First-principles data

Q: What does RPBE-D3//r2SCAN+rVV10 give for NMe3 adsorbed on amorphous SiO2 with 4.1 Si-CH3 per nm² (associative (non-dissociative) adsorption at 0.69 nm⁻²) (remark: not checked against measurements; one small patch, and a learned potential made the glass)?
A: The binding energy to the surface (negative if bound) is -0.50 eV.

Q: What does rev-vdW-DF2//r2SCAN+rVV10 give for the reaction ethanedithiol → C2H5S2* + H* (by S-H scission, with the H going to the surface's N; ethanedithiol = 1,2-ethanedithiol) on clean TiN (100) facet (lateral cell area: 1.16 nm²) (remark: not checked against measurements)?
A: The reaction energy from the separated reactants to the adsorbed products is -1.29 eV.

Task: estimate the ωB97M-V/SMD//B3LYP-D4 result for the first intermediate in the aqueous cleavage of the Si-N bond of Si(NHSiH3)(NH2)2-NHSiH3 (a cluster model of silicon nitride) by water (3 further explicit waters, in pure water, associative path; at this point: adduct).
Answer: Wiberg bond order between the central Si and the leaving N 0.71, net atomic charge of the silicon centre from intrinsic atomic orbitals 1.72 e, leaving-nitrogen IAO charge -1.16 e and Wiberg bond order of the new Si–O bond 0.59

Task: estimate the binary-encounter-Bethe (BEB) theory on Hartree-Fock orbitals with an ωB97M-V threshold result for gaseous AlMe2(NiPr2) (name: (diisopropylamido)dimethylaluminium) (remark: not checked against measurements).
Answer: total electron ionization cross section at 50 eV 25.5 Å², total electron ionization cross section at 70 eV 27.0 Å², total electron ionization cross section at 100 eV 26.2 Å², total electron ionization cross section at 200 eV 20.6 Å², total electron ionization cross section at 500 eV 12.0 Å² and total electron ionization cross section at 1000 eV 7.22 Å²

Q: What does ωB97M-V/C-PCM//B3LYP-D4 give for Si(SiH3)3-H + F⁻ (aqueous Si-H cleavage, Si cluster model) (3 extra explicit H2O, [etchant] = 1 M, direct route, no adduct) (remark: this method missed its lab check)?
A: The G(reactant complex) − G(separated reactants) at 25 °C is 38.3 kJ mol⁻¹, the Gibbs free energy of activation for Si–F bond formation, Si–H bond cleavage and H transfer at 25 °C relative to the separated reactants is 141.3 kJ mol⁻¹ and the Gibbs free energy of the product complex relative to the separated reactants at 25 °C is 0.3 kJ mol⁻¹.

Task: estimate the r2SCAN+rVV10 result for single Cs atom on unsupported graphene with a six-carbon hole (one ring) functionalized with H, one per rim atom on all 6 rim atoms (adsorbed state, relaxed).
Answer: net Bader charge of Cs 0.90 e, local magnetic moment on the Cs atom from Hirshfeld partitioning 0.00 μ_B, total magnetisation 0 μ_B and shortest Cs–C distance d_min 3.19 Å

Q: What does DFT (r2SCAN) give for B2 TiRh (remark: not checked against measurements; the lattice has imaginary phonons at 295 K in one or more functionals)?
A: The PDOS_Ti-s(EF)/ΣPDOS(EF) is 2 %, the Ti-p fraction of the projected DOS at the Fermi energy is 1 %, the Ti d-orbital share of the PDOS at EF is 56 %, the PDOS_Rh-s(EF)/ΣPDOS(EF) is 3 %, the Rh-p fraction of the projected DOS at the Fermi energy is 2 % and the Rh d-orbital share of the PDOS at EF is 36 %.

Task: estimate the PBEsol + defect scattering theory result for Hf2Si (I4/mcm) (remark: not checked against measurements).
Answer: Δρ0 per at.% excess Si, Si_Hf antisite-compensated, dilute limit 25.4 uOhm cm

Q: What does r2SCAN+rVV10 give for a surface Si atom (bonded to 4 Ni and Si, and to Cl and Zr of the adsorbate; level with the adsorbate-free surface's top heavy atom) beside intact adsorbed ZrCl4 on bare NiSi(010), in the setting Pnma, whose b is the shortest axis (coverage 0.89 per nm²) (remark: the thin slab distorts; the surface is metastable, as it has a lower form; a bond of the surface opens)?
A: The shortest Si–Ni bond length is 2.23 Å, the maximum Si–Ni bond length is 2.40 Å, the Si–Si bond length is 2.41 Å, the substrate–adsorbate bond distance d(Si–Cl) is 2.18 Å and the substrate–adsorbate bond distance d(Si–Zr) is 3.04 Å.

Task: estimate the r2SCAN+rVV10 result for a Pca2_1 HfO2 (001) slab in vacuum (6 cation layers) (polar axis: c, biaxial strain: +1.5%, adsorbates: none, face labels: by as-cut polarization) (remark: not checked against measurements).
Answer: bulk energy change from the unstrained monoclinic (P21/c) phase to the parent crystal at the slab's strain 67.4 meV per cation

Task: estimate the rev-vdW-DF2 result for BN(ads) → B(ads) + N(ads) on δ-Ni2Si(100) (Ni-terminated, cell axes b < a < c) (remark: this method missed its lab check; the saddle has no imaginary mode on a rigid slab; the surface itself rearranges).
Answer: activation energy from the adsorbed reactant 1.88 eV

Q: What does ωB97M-V/SMD//B3LYP-D4 with no outer waters give for the aqueous [MoO2(C2H3O2)(C2H4O2)(OH)(H2O)] complex (distorted octahedral, singlet, ligand bound by 2 carboxyl O, protonated at carboxyl O; ligand, in any protonation state: acetate)?
A: The max q_IAO(H) is 0.435 e.

Task: estimate the harmonic transition-state theory on r2SCAN+rVV10//rev-vdW-DF2 result for the dissociation of adsorbed HCOO into adsorbed CO2 and H on Ni(111) (remark: the same calculation in rev-vdW-DF2 missed its lab check on barriers).
Answer: lg(k_fwd/s⁻¹) at 200 °C 4.7, lg(k_fwd/s⁻¹) at 300 °C 6.2, lg(k_fwd/s⁻¹) at 400 °C 7.2 and log10 of the site-normalized backward rate constant in s⁻¹ at unit coverages, 300 °C 7.2

Task: estimate the DFT (r2SCAN) result for the Al-Si pair (Al_Si–Si_N) in β-Si3N4 (P6_3/m) (charge +2, C1 symmetry, local vibrational mode: the 2nd highest of 3, mostly of atoms other than the defect's Al, in a phonon gap) (remark: its lab check passed, but had no case like this).
Answer: harmonic vibrational wavenumber 779 cm⁻¹

Q: What does r2SCAN+rVV10 give for a full inhibitor layer of C6H6 (bound by C6H6 → C6H5* + ½ H2) on clean Mo(110) surface (1.54 nm² supercell, coverage of 2.6 molecules/nm²)?
A: The surface work function is 3.43 eV.

Q: What does HSE06 + transition-state theory with r2SCAN prefactors give for H_i in a-InGaZnO4 (quench rate 3 K/ps) (168-atom model no. 2) (remark: a learned potential made the glass; the activation energy is too high, to judge by measurements)?
A: The lg(D / cm² s⁻¹) at 100 °C for q = +1 is -18.9, the lg(D / cm² s⁻¹) at 200 °C for q = +1 is -15.1, the lg(D / cm² s⁻¹) at 300 °C for q = +1 is -12.6 and the lg(D / cm² s⁻¹) at 400 °C for q = +1 is -10.8.

Q: What does DFT (r2SCAN) give for cleavage fracture on (110) planes in BN (F-43m) (boron and nitrogen in the top layer of each fracture surface, split between planes spaced 1.28 Å apart)?
A: The surface broken bond density Db is 21.7 per nm² and the elastic stiffness C′_33 (x′_3 along the plane normal) is 961 GPa.

Q: What does DFT (PBEsol) give for vacancy-compensated Sr-doped Pca2₁ ZrO2, Sr on 3.12% of cation sites and vacancies on 1.56% of O sites (epitaxially strained to the (001) plane of the polar phase at -2% biaxial strain, in its own lowest-energy orientation, single Zr31SrO63 SQS) (remark: not checked against measurements)?
A: The minimum pseudocubic lattice parameter is 4.954 Å, the intermediate axis length of the pseudocubic unit cell is 5.161 Å and the longest pseudocubic lattice parameter is 5.289 Å.

Task: estimate the ωB97M-V/SMD//B3LYP-D4 result for the breaking of the Si-O bond in a cluster model of SiO2, Si(OH)2F-OSiH3, by HF with H3O⁺ participation in the aqueous phase (associative route in 1 M pre-associated etchant with 3 extra explicit solvent waters) (remark: this method missed its lab check; in ωB97M-V/SMD it lies below a neighboring minimum, so is no barrier from that side).
Answer: G_rel of the 2nd TS (H transfer, 25 °C, reference: reactants at infinite separation) 29.2 kJ mol⁻¹

Task: estimate the r2SCAN-D4//ωB97X-D3(BJ) result for the gas-phase dissociative electron attachment e⁻ + B(OEt)2 → B(OEt) + OEt⁻ (remark: not checked against measurements).
Answer: thermochemical threshold at 0 K 2.23 eV

Task: estimate the r2SCAN ΔSCF on r2SCAN+rVV10 geometries result for a surface Si atom (bonded to 3 Si, and to N of the adsorbate; 0.2 Å below the adsorbate-free surface's top heavy atom) beside intact adsorbed SiMe3(NMe2) on bare Si(100) p(2×2) surface with tilted dimers (adsorption density 0.85 nm⁻²) (remark: its lab check passed, but had no case like this).
Answer: Si 2p3/2 BE (vs. E_vac of the adsorbate-free surface, one-point calibration to experiment) 105.07 eV, Si 2p3/2 core-level shift with respect to the substrate line 0.82 eV, initial-state contribution to the Si 2p3/2 core-level shift relative to the substrate peak 0.74 eV and Si 2p3/2 core-level shift from the substrate line (final-state part only) 0.08 eV

Q: What does ωB97M-V/SMD//B3LYP-D4 give for the aqueous oxidation of the Ge-Ge bond of GeH(SiH3)2-GeH3 (a cluster model of SiGe) by H2O2 (3 further explicit waters, etchant at 1 mol/L, one-step oxidation) (remark: this method missed its lab check; probably too high, as this functional overestimates saddles with a long O-O bond)?
A: The Gibbs energy of the transition state relative to the separated reactants (2 Ge-O bonds form, Ge-Ge breaks, O-O breaks and 4 H transfers, 25 °C) is 184.5 kJ/mol.

Q: What does BEEF-vdW on rev-vdW-DF2 geometries give for an ordered monolayer of the thiol C11H24OS (R-SH → RS* + ½ H2, R = 11-hydroxyundecyl) on bare Ru(0001) (5.29 molecules per nm², 1 per cell) (remark: not checked against measurements)?
A: The average reaction energy per adsorbate (uncoated surface and gas as reference, negative = favourable) is -2.60 eV and the substrate work function before coating is 5.23 eV.

Q: What does PBEsol on r2SCAN geometries give for an additional Mg atom in organosilicate glass (SiCOH) containing one CH3 group for every three Si (εF = Eg/2, referenced to the VBM) (remark: not checked against measurements; the glass is a bond-switching model)?
A: The stable charge state q is 2 e.